Computed values

At the rev-vdW-DF2 level, Al(C2H5)Cl2 on the Al/Rh-terminated (110) surface of RhAl shows a longest Al–Cl bond in the adsorbed species of 2.55 angstrom.